{"compound": "orthorhombic In1 N2 Sc1(010) slab", "space_group": "Pmma", "system": "8.1 Å film", "method": "HSE06", "ionization potential [eV]": 4.05}